1. gaseous AlH2(SMe), name: dihydrido(methanethiolato)aluminium: G0W0@ωB97X-D3(BJ)//ωB97X-D3(BJ) (remark: not checked against measurements) ionisation energy of occupied level 2, counted from the highest, degenerate levels grouped 10.6 eV, ionisation energy of occupied level 3, counted from the highest, degenerate levels grouped 11.5 eV, ionisation energy of occupied level 4, counted from the highest, degenerate levels grouped 12.8 eV, ionisation energy of occupied level 5, counted from the highest, degenerate levels grouped 14.2 eV, ionisation energy of occupied level 6, counted from the highest, degenerate levels grouped 15.1 eV, ionisation energy of occupied level 7, counted from the highest, degenerate levels grouped 15.6 eV
2. gaseous ZnCl(iPr-amd), name: chloro(N,N'-diisopropylacetamidinato)zinc: G0W0@ωB97X-D3(BJ)//ωB97X-D3(BJ) (remark: not checked against measurements) ionisation energy of occupied level 2, counted from the highest, degenerate levels grouped 10.0 eV, ionisation energy of occupied level 3, counted from the highest, degenerate levels grouped 10.7 eV, ionisation energy of occupied level 4, counted from the highest, degenerate levels grouped 10.7 eV, ionisation energy of occupied level 5, counted from the highest, degenerate levels grouped 11.0 eV, ionisation energy of occupied level 6, counted from the highest, degenerate levels grouped 11.6 eV, ionisation energy of occupied level 7, counted from the highest, degenerate levels grouped 12.3 eV
3. gaseous Al(CF3), name: (trifluoromethyl)aluminium: G0W0@ωB97X-D3(BJ)//ωB97X-D3(BJ) (remark: not checked against measurements) ionisation energy of occupied level 2, counted from the highest, degenerate levels grouped 12.9 eV, ionisation energy of occupied level 3, counted from the highest, degenerate levels grouped 14.7 eV, ionisation energy of occupied level 4, counted from the highest, degenerate levels grouped 15.2 eV, ionisation energy of occupied level 5, counted from the highest, degenerate levels grouped 16.2 eV, ionisation energy of occupied level 6, counted from the highest, degenerate levels grouped 18.7 eV, ionisation energy of occupied level 7, counted from the highest, degenerate levels grouped 19.3 eV
4. gaseous GaH3(AsH3), name: (arsine)trihydridogallium: G0W0@ωB97X-D3(BJ)//ωB97X-D3(BJ) (remark: not checked against measurements) ionisation energy of occupied level 2, counted from the highest, degenerate levels grouped 11.0 eV, ionisation energy of occupied level 3, counted from the highest, degenerate levels grouped 14.3 eV, ionisation energy of occupied level 4, counted from the highest, degenerate levels grouped 15.3 eV, ionisation energy of occupied level 5, counted from the highest, degenerate levels grouped 21.9 eV, ionisation energy of occupied level 6, counted from the highest, degenerate levels grouped 25.2 eV
5. gaseous GaCl2(NHtBu), name: (tert-butylamido)dichlorogallium: G0W0@ωB97X-D3(BJ)//ωB97X-D3(BJ) (remark: not checked against measurements) ionisation energy of occupied level 2, counted from the highest, degenerate levels grouped 11.4 eV, ionisation energy of occupied level 3, counted from the highest, degenerate levels grouped 11.6 eV, ionisation energy of occupied level 4, counted from the highest, degenerate levels grouped 11.8 eV, ionisation energy of occupied level 5, counted from the highest, degenerate levels grouped 12.3 eV, ionisation energy of occupied level 6, counted from the highest, degenerate levels grouped 12.4 eV, ionisation energy of occupied level 7, counted from the highest, degenerate levels grouped 12.8 eV
6. gaseous Bi(NMe2)3, name: tris(dimethylamido)bismuth: G0W0@ωB97X-D3(BJ)//ωB97X-D3(BJ) (remark: not checked against measurements) ionisation energy of occupied level 2, counted from the highest, degenerate levels grouped 7.8 eV, ionisation energy of occupied level 3, counted from the highest, degenerate levels grouped 8.7 eV, ionisation energy of occupied level 4, counted from the highest, degenerate levels grouped 9.9 eV, ionisation energy of occupied level 5, counted from the highest, degenerate levels grouped 10.8 eV, ionisation energy of occupied level 6, counted from the highest, degenerate levels grouped 11.3 eV, ionisation energy of occupied level 7, counted from the highest, degenerate levels grouped 12.7 eV
7. gaseous InCl2(OH), name: dichloro(hydroxo)indium: G0W0@ωB97X-D3(BJ)//ωB97X-D3(BJ) (remark: not checked against measurements) ionisation energy of occupied level 2, counted from the highest, degenerate levels grouped 11.9 eV, ionisation energy of occupied level 3, counted from the highest, degenerate levels grouped 12.0 eV, ionisation energy of occupied level 4, counted from the highest, degenerate levels grouped 12.6 eV, ionisation energy of occupied level 5, counted from the highest, degenerate levels grouped 12.6 eV, ionisation energy of occupied level 6, counted from the highest, degenerate levels grouped 13.1 eV, ionisation energy of occupied level 7, counted from the highest, degenerate levels grouped 14.8 eV
8. gaseous ZnCp2, name: bis(cyclopentadienyl)zinc: G0W0@ωB97X-D3(BJ)//ωB97X-D3(BJ) (remark: not checked against measurements) ionisation energy of occupied level 2, counted from the highest, degenerate levels grouped 8.4 eV, ionisation energy of occupied level 3, counted from the highest, degenerate levels grouped 9.0 eV, ionisation energy of occupied level 4, counted from the highest, degenerate levels grouped 12.4 eV, ionisation energy of occupied level 5, counted from the highest, degenerate levels grouped 12.4 eV, ionisation energy of occupied level 6, counted from the highest, degenerate levels grouped 13.2 eV, ionisation energy of occupied level 7, counted from the highest, degenerate levels grouped 13.8 eV
9. gaseous GaMe3(thf), name: trimethyl(tetrahydrofuran)gallium: G0W0@ωB97X-D3(BJ)//ωB97X-D3(BJ) (remark: not checked against measurements) ionisation energy of occupied level 2, counted from the highest, degenerate levels grouped 10.9 eV, ionisation energy of occupied level 3, counted from the highest, degenerate levels grouped 12.0 eV, ionisation energy of occupied level 4, counted from the highest, degenerate levels grouped 12.8 eV, ionisation energy of occupied level 5, counted from the highest, degenerate levels grouped 13.0 eV, ionisation energy of occupied level 6, counted from the highest, degenerate levels grouped 13.3 eV, ionisation energy of occupied level 7, counted from the highest, degenerate levels grouped 13.9 eV
10. gaseous SnMe3(OH), name: hydroxotrimethyltin: G0W0@ωB97X-D3(BJ)//ωB97X-D3(BJ) (remark: not checked against measurements) ionisation energy of occupied level 2, counted from the highest, degenerate levels grouped 10.4 eV, ionisation energy of occupied level 3, counted from the highest, degenerate levels grouped 11.4 eV, ionisation energy of occupied level 4, counted from the highest, degenerate levels grouped 14.0 eV, ionisation energy of occupied level 5, counted from the highest, degenerate levels grouped 14.1 eV, ionisation energy of occupied level 6, counted from the highest, degenerate levels grouped 14.3 eV, ionisation energy of occupied level 7, counted from the highest, degenerate levels grouped 14.6 eV
11. gaseous AlMe3(PMe3), name: trimethyl(trimethylphosphine)aluminium: G0W0@ωB97X-D3(BJ)//ωB97X-D3(BJ) (remark: not checked against measurements) ionisation energy of occupied level 2, counted from the highest, degenerate levels grouped 9.5 eV, ionisation energy of occupied level 3, counted from the highest, degenerate levels grouped 12.7 eV, ionisation energy of occupied level 4, counted from the highest, degenerate levels grouped 12.7 eV, ionisation energy of occupied level 5, counted from the highest, degenerate levels grouped 12.7 eV, ionisation energy of occupied level 6, counted from the highest, degenerate levels grouped 13.0 eV, ionisation energy of occupied level 7, counted from the highest, degenerate levels grouped 13.0 eV
12. gaseous SbOCl3, name: trichlorooxoantimony: G0W0@ωB97X-D3(BJ)//ωB97X-D3(BJ) (remark: not checked against measurements) ionisation energy of occupied level 2, counted from the highest, degenerate levels grouped 12.6 eV, ionisation energy of occupied level 3, counted from the highest, degenerate levels grouped 12.9 eV, ionisation energy of occupied level 4, counted from the highest, degenerate levels grouped 13.5 eV, ionisation energy of occupied level 5, counted from the highest, degenerate levels grouped 14.3 eV, ionisation energy of occupied level 6, counted from the highest, degenerate levels grouped 15.3 eV, ionisation energy of occupied level 7, counted from the highest, degenerate levels grouped 19.0 eV